Computed values

the gas-phase dissociative ionization e⁻ + NbF5(AsH3) → NbF4(AsH3) + F⁺ + 2 e⁻ by CCSD(T)//ωB97X-D3(BJ) (remark: not checked against measurements) → Eth (thermochemical, 0 K) 22.70 eV
inward transport of fluorine atoms at the (111)-oriented palladium surface, F coverage 1.7 nm⁻², inward, lowest-energy surface site → lowest-energy site at 2.15–4.3 Å depth by RPBE + harmonic transition-state theory on rescaled rev-vdW-DF2 geometries and vibrations (remark: not checked against measurements; the saddle leads to a state with a displaced host atom) → log₁₀(k/s⁻¹) at 200 °C -21.5, log₁₀(k/s⁻¹) at 300 °C -15.7, log₁₀(k/s⁻¹) at 400 °C -11.6
H2 adsorbed on Mo(321) with a precoverage of 3.0 (CH3)3CN nm⁻², lateral cell area: 1.67 nm² by rev-vdW-DF2 (remark: the layer rearranges into a higher form than its reference, and a lower one may exist; an adsorbed state may be short-lived; it may split as it lands; the layer has a lower arrangement that the search missed; the search may have missed a lower arrangement of the layer) → net Bader charge of the adsorbate -0.21 e, adsorbate-induced work function change -0.05 eV, largest harmonic frequency of the adsorbed species 2218 1/cm
Ru thermal ALD process Ru(EtCp)2/NH3 on Ru(10-11), doses: 10 Pa for 2 s then 100 Pa for 10 s, with 5 s purges by a mean-field microkinetic model on r2SCAN+rVV10//rev-vdW-DF2 (worse than guessing on published processes) (remark: this model missed its lab check; the model has no sink for the precursor's carbon, so any that stays limits growth; self-limited growth, with solid C favoured) → net growth per cycle of ruthenium at a deposition temperature of 400 °C 0.54 atoms/nm²
indium zinc oxide (amorphous, 2 In per 1 Zn), O atom (bonded to 2 In and 2 Zn; 3.15 Å from the defect) at an O vacancy holding one H (charge -1; as H on metal; the missing O was bonded to 4 In; nearest metals In at 1.7 Å, In at 2.4 Å, In at 2.5 Å, In at 2.5 Å and Zn at 2.8 Å) by DFT-r2SCAN (remark: not checked against measurements; a learned potential made the glass; it may ionize in a larger cell; metals trap two of the electrons, and in HSE06 such forms are almost never as stable as charge +1; includes a lasting rearrangement of the glass; without the cell's charged background, about 0.2 eV higher per unit of positive charge; with the core hole its sign may differ) → O 1s BE shift (initial state only) vs. mean O BE of the defect-free film 0.14 eV, ΔEB(O 1s, initial state) with respect to the same site in the defect-free cell 0.00 eV
4-atom Mg nanocluster on ML h-BN, minimum-energy configuration found, non-reacted with the surface by HSE06+D3(BJ)//r2SCAN+rVV10 (remark: the same calculation in r2SCAN+rVV10 missed its lab check; a larger cell may hold a lower, longer shape) → binding energy per atom relative to isolated adatoms (positive = bound) 0.24 eV, mean adsorption energy per atom relative to free atoms (positive = exothermic) 0.51 eV, fragmentation energy, N → 2 + 2 atoms, both fragments adsorbed 0.62 eV
HZO (HfZrO4) [Pc, no. 7], complex of a Si-on-Hf substitution and a W-on-Hf substitution, polar orthorhombic phase, Hf and Zr in alternate (001) planes, charge 0, spin 1, about C1 symmetry, nucleus: Zr with 7 O at 2.06 to 2.26 Å, 3.35 Å from the atom with the most spin by DFT-HSE06 (remark: hardly checked against measurements for such a metal; the isotropic part is numerically unsure by about 3 MHz; the isotropic part lacks core polarization) → ⁹¹Zr Fermi contact term A_iso -8.64 MHz
B-doped Σ5 (001) twist grain boundary in fcc Cu, ground-state interstitial site, Γ = 1/0.64 atoms/nm² by DFT-r2SCAN (remark: this method missed its lab check) → energy change on moving the solute from an interstitial site in bulk Cu to the segregation site -1.58 eV
HfSiO4 [I41/amd], Al on Si's site next to B on Si's site, charge -1, spin 1/2, about Cs symmetry, nucleus: Si with 4 O at 1.63 to 1.64 Å, 4.15 Å from the atom with the most spin by r2SCAN on HSE06 geometries → local spin population from Voronoi analysis 0.000 electrons
outward diffusion of N at the Si-terminated tetragonal WSi2(112) surface, the most weakly bound atom of an adsorbed layer of 4.8 N atoms/nm² (4 per cell), with the others left on the surface, from its most stable site up to 2.15 Å deep to that on the surface by r2SCAN+rVV10 on rescaled rev-vdW-DF2 geometries (remark: not checked against measurements; the saddle leads to a state with a displaced host atom) → overall activation barrier Ea (not ZPE-corrected) 0.26 eV
interstitial Mo in amorphous Ge2As3Se5, charge state +2, EF at midgap, averaged over the lowest-energy site of each cell by r2SCAN+rVV10 on r2SCAN geometries (remark: not checked against measurements; a learned potential made the glass; the guest binds to a flaw of the glass in some cells) → dissolution energy relative to bulk Mo 1.35 eV, E_sol (ref. free Mo atom) -4.64 eV
zinc blende SiGe, complex of a C-on-Si substitution and a H interstitial, ordered-alloy cell, N↑ − N↓ equivalent to 0 μB with defect charge +1 and 1 μB with defect charge 0 by DFT-r2SCAN (remark: the same atoms are lower as another defect; one charge would lose its carrier to a band) → mass-weighted displacement ΔQ between charge states +1 and 0 1.49 amu^½ Å, ΔR_max between charge states +1 and 0 0.12 Å
hydroxylated m-HfO2(001) at a bridging OH coverage of 7.6 nm⁻², C atom (in C11H24N3Zr; bonded to H and 2 C; one of 4 alike) of reacted ZrCp(NMe2)3 (turned into C11H24N3Zr (with H from the slab, on Hf and O)), areal coverage of 0.95 per square nanometer by HSE06 ΔSCF on r2SCAN+rVV10 geometries (remark: not checked against measurements; other products may be lower) → ΔEB(C 1s) relative to C(H, 2 C, Zr) in gaseous ZrCp(NMe2)3 -1.29 eV
F-terminated α-Al2O3(0001) (10.2 F/nm²), ligand transfer F* + Zn(CH3)2 → CH3* + ZnF(CH3), which hands CH3 to a top Al atom (originally bonded to 2 O and 2 F), A = 1.37 nm² per surface cell by rev-vdW-DF2//r2SCAN+rVV10 (remark: r2SCAN+rVV10 missed its lab check on barriers; the starting site has a lower form) → intrinsic activation energy (relative to the adsorbed reactant) 0.11 eV, transition state energy with respect to the separated reactants -0.33 eV, reverse activation energy from the adsorbed products 0.06 eV
bare (111)-oriented nickel surface, ordered monolayer of the phosphonic acid C11H25O4P (R-PO(OH)2 → RPO3H* + ½ H2, R = 11-hydroxyundecyl) by optB88-vdW on rev-vdW-DF2 geometries (remark: not checked against measurements; a small difference, which magnifies errors) → incremental reaction energy per added molecule (3.21 → 3.85 nm⁻², negative if exothermic) -2.4 eV, incremental reaction energy per added molecule (3.85 → 4.81 nm⁻², negative if exothermic) -3.4 eV
Ge(110) with a monolayer of H (one on each outermost Ge atom), etch step (*Ge)(*GeH)Ge(OH)2 + H2O(g) → (*Ge)Ge(OH)3 + *GeH2 (H2O breaking the Ge-Ge chain bond; once the site has reacted with 1 H2O), 1.36 nm² slab model by transition-state theory on HSE06-D3(BJ)//r2SCAN+rVV10 (remark: r2SCAN+rVV10 missed its lab check on barriers) → log10 reaction rate (s⁻¹ per free site, from gas, 1 Torr, 25 °C) -20.0, log10 reaction rate (s⁻¹ per free site, from gas, 1 Torr, 250 °C) -10.5, log10 reaction rate (s⁻¹ per free site, from gas, 1 Torr, 600 °C) -5.3, log10 k (k in s⁻¹, reaction from the adsorbed state, 25 °C) -16.4, log10 k (k in s⁻¹, reaction from the adsorbed state, 250 °C) -4.1, log10 k (k in s⁻¹, reaction from the adsorbed state, 600 °C) 2.4
silicon (Si), complex of substitutional S and substitutional Te, charge +1, spin 1/2, about Cs symmetry, nucleus: Te with 3 Si at 2.56 to 2.57 Å, part of the defect, 4.04 Å from the atom with the most spin by DFT-HSE06 (remark: probably depends on the cell's size; sensitive to the k-mesh; the isotropic part lacks core polarization; in a test radical the isotropic part was over 25% off the all-electron value) → ¹²⁵Te isotropic hyperfine coupling constant A_iso -728 MHz, anisotropic ¹²⁵Te hyperfine constant b (A∥ = a + 2b) -6.73 MHz
rhombohedral yttrium oxyfluoride [R-3m, no. 166], C interstitial by DFT-r2SCAN (remark: this charge state isn't settled) → carbon Bader net charge at a total defect charge of -1 -0.64 e, carbon Bader net charge at a total defect charge of -2 -1.13 e, carbon Bader net charge at a total defect charge of -4 -2.06 e
elementary step Ir(CH2CHCH2)3* → Ir(CH2CHCH2)2* + CH2CHCH2* over Ir(111) in the presence of 3.7 preadsorbed NH species per nm², lateral cell area: 1.61 nm² by optB88-vdW//rev-vdW-DF2 (remark: the same calculation in rev-vdW-DF2 missed its lab check on clean surfaces' barriers; counts from the reactant's rearranged layer; the top may be too high, as its layer is in a higher form than the reactant's; the search may have missed a lower arrangement of the layer; any barrier to entering the layer is left out; DFT didn't follow the whole path; the saddle is mainly another motion than the bond's breaking) → energy of the activated complex relative to the reactant in the gas phase 0.02 eV
regular Ge-Ge bond decorated with 2 H near the Ge(001)/GeO2 interface, at a depth of 1.1 Å in the Ge from interface 1 by DFT-HSE06 (remark: one site in one model; shallow levels aren't counted; the passivant doesn't stay bonded at the defect; its depth differs with its charge) → stable defect charge at EF − EV = 0, with EV that of Ge 2 e, stable defect charge at the n-type limit of the Ge gap (EF = E_CBM) 0.00 e
rutile tin dioxide, complex of an Al-on-Sn substitution and an In-on-Sn substitution, charge -1, spin 1/2, about Cs symmetry, nucleus: O with 1 Al at 1.95 Å and 2 Sn at 2.05 to 2.06 Å, 2.68 Å from the atom with the most spin, mean of 2 alike by DFT-HSE06 → ¹⁷O HFC principal value Aii (lowest in magnitude) 1.00 MHz, intermediate-magnitude principal value of the ¹⁷O hyperfine tensor 1.14 MHz, principal component of A(¹⁷O) with the largest absolute value -13.9 MHz, core spin-polarisation contribution to A_iso(¹⁷O) 3.98 MHz
bare CoSi2(111), ending in a Si-Co-Si trilayer, ordered monolayer of the thiol C10H5F17S (R-SH → RS* + ½ H2, R = 1H,1H,2H,2H-perfluorodecyl) by r2SCAN+rVV10 on rev-vdW-DF2 geometries (remark: this kind of calculation missed its lab check) → energetically most favorable coverage on a per-molecule basis (out of 2.34, 2.73 and 3.28) 2.34 molecules/nm²
amorphous Si2N2O surface bearing 1.7 NH2 groups, 3.4 OH groups and 3.4 NH groups per square nanometer, etch step (*N)(*O)2SiF + HF(g) → (*N)(*O)SiF2 + *OH (HF breaking the Si-O back bond, with a neighbouring group of the surface as the proton's relay), Si with F at 1.59 Å, O at 1.62 and 1.62 Å and N at 1.70 Å in the initial state, 1.62 Å bond ruptured, 1.18 nm² per cell by transition-state theory on HSE06-D3(BJ)//r2SCAN+rVV10 (remark: r2SCAN+rVV10 missed its lab check on barriers; its edge-sharing tetrahedra may be unusually reactive; one patch of a glass that a learned potential made; one site of one small amorphous model; the saddle may be that of another motion; the surface is metastable, as it has a lower form) → log10 reaction rate (s⁻¹ per free site, from gas, 1 Torr, 250 °C) -9.9, log10 reaction rate (s⁻¹ per free site, from gas, 1 Torr, 600 °C) -4.8, log10 k (k in s⁻¹, reaction from the adsorbed state, 25 °C) -21.6, log10 k (k in s⁻¹, reaction from the adsorbed state, 250 °C) -6.7, log10 k (k in s⁻¹, reaction from the adsorbed state, 600 °C) 1.2
gas-phase EI fragmentation pathway HfCl3(O2CH) + e⁻ → [HfCl3]⁺ + O2CH + 2e⁻ by CCSD(T)//ωB97X-D3(BJ) (remark: not checked against measurements) → Eth (thermochemical, 0 K) 13.59 eV